First-principles data

Within r²SCAN+U, elpasolite Rb2NaFeF6 is found to have an avg. Bader vol. (Rb) of 23.5 Å^3, an avg. Bader vol. (Na) of 7.8 Å^3, an avg. Bader vol. (Fe) of 7.1 Å^3 and an avg. Bader vol. (F) of 14.8 Å^3.
Within DFT (r2SCAN), NaLi2PS4 in I-42m is found to have an avg. Bader vol. (Na) of 10.3 Å^3, an avg. Bader vol. (Li) of 3.7 Å^3, an avg. Bader vol. (P) of 10.1 Å^3 and an avg. Bader vol. (S) of 33.0 Å^3.